First-principles data

HfIn6 (Fm-3m, cubic); MACE-MPA-0 (machine-learned potential) (remark: without LO-TO splitting); highest optical phonon frequency at Γ: 155 cm^-1
Be2CdZn2Se5 (R3m, rhombohedral); PBEsol (remark: without LO-TO splitting); highest optical phonon frequency at Γ: 540 cm^-1